According to r²SCAN+SOC, rhombohedral La2BiS(10-10) [R-3m, rhombohedral] (d_slab = 7.6 Å) has a work function of 2.85 eV.
At the r²SCAN+rVV10 level, tetragonal Rh3Pd(100) [I4/mmm, tetragonal] (d_slab = 7.6 Å) shows a work function of 5.22 eV.
According to DFT-HSE06, tetragonal ZrMnPt2(100) [I-4m2, tetragonal] (d_slab = 5.9 Å) has a work function of 4.39 eV.
At the DFT-PBEsol level, orthorhombic ZrNiGe(100) [Pnma, orthorhombic] (d_slab = 13.0 Å) shows a work function of 4.54 eV.
At the MS-PBEl level, Al substituting for Ge (4-fold site) in a sheet of Ge2Te3 (25% Al) shows a work function of 4.91 eV.
At the DFT-PBEsol level, pyrite-type GeN2(110) (d_slab = 8.3 Å) shows a work function of 5.04 eV.
At the DFT-PBEsol level, tetragonal Ca5Au4Ge(101) [P4/mmm, tetragonal] (d_slab = 10.4 Å) shows a work function of 3.40 eV.
According to HSE03, orthorhombic Pd5NiGeSi2(010) [Amm2, orthorhombic] (d_slab = 5.6 Å) has a work function of 4.65 eV.
At the DFT-PBEsol level, orthorhombic Ni5Si2(010) [Cccm, orthorhombic] (d_slab = 11.0 Å) shows a work function of 4.62 eV.
According to DFT (LDA), hexagonal Mg3Ga(11-20) [P-6m2, hexagonal] (d_slab = 7.9 Å) has a work function of 3.72 eV.
At the r²SCAN+rVV10 level, cubic TiFe2Si(110) [Fm-3m, cubic] (d_slab = 4.0 Å) (remark: doubtful) shows a work function of 4.08 eV.
According to vdW-DF-C09, monoclinic Hf2Nb3TiC6(100) [C2/m, monoclinic] (d_slab = 9.5 Å) has a work function of 3.42 eV.
According to DFT-PBEsol, the (10-10) surface of La3NiIn3Ge2 [P-62m] (19.4 Å film) has a work function of 2.93 eV.
According to DFT-PBEsol, monoclinic Ni7Zn3(110) [C2/m, monoclinic] (d_slab = 10.3 Å) has a work function of 4.80 eV.
At the DFT-r2SCAN level, orthorhombic Ca2Ag(110) [Pnma, orthorhombic] (d_slab = 5.3 Å) shows a work function of 2.79 eV.
At the DFT-HSE06 level, tetragonal La5Ag4Sn(101) [P4/mmm, tetragonal] (d_slab = 14.6 Å) shows a work function of 3.23 eV.